Formula & System & Method & Remark & log10 of the uptake rate ratio of Ru(0001) to HfO2 at 250 °C & log10 of the uptake rate ratio of Ru(0001) to HfO2 at 400 °C & log10 of the uptake rate ratio of Ru(0001) to HfO2 at 550 °C \\
\hline
bare Ru(0001) as against amorphous HfO2 with 6.7 × 10¹⁴ OH/cm² & initial uptake of MoO2Cl2 with no inhibitor, precursor partial pressure 10 Pa & transition-state theory on rev-vdW-DF2//r2SCAN+rVV10 (no better than guessing on published processes) & this method missed its lab check on sticking probabilities; first steps on ideal surfaces, not a film's selectivity; one patch of a glass that a learned potential made; this approach missed its lab check on selectivity; uptake on Ru(0001) may be too high & 0.0 & 0.1 & 0.4 \\